- wurtzite GaN (space group P63mc), Cr on Ga's site, charge 0, spin 3/2, about C1 symmetry, nucleus: Ga with 4 N at 1.94 to 1.96 Å, 3.21 Å from the atom with the most spin: PBEsol on HSE06 geometries quadrupole coupling eQVzz/h of ⁶⁹Ga -3.99 MHz, net spin on the atom (in its Voronoi cell) 0.010 electrons
- β-Ga2O3 (space group C2/m, #12), Ga-site Cu (CuGa), charge +1, spin 3/2, on the Ga site with 6 O at a mean 2.00 Å, about Cs symmetry, nucleus: Ga with 4 O at 1.82 to 1.89 Å, 3.4 Å from the atom with the most spin, mean of 2 alike: PBEsol on HSE06 geometries (remark: not a gapped ground state in this method) quadrupole coupling eQVzz/h of ⁶⁹Ga 22.9 MHz, net spin on the atom (in its Voronoi cell) 0.002 electrons